First-principles data

## HfO2 (Pca21), Ta on Hf's site next to Y on Hf's site, charge -1, spin 1/2, about C1 symmetry, nucleus: Hf with 7 O at 1.99 to 2.25 Å, 3.93 Å from the atom with the most spin
r²SCAN on HSE06 geometries results
remark: the electron may be partly the host's own
net spin on the atom (in its Voronoi cell): 0.007 electrons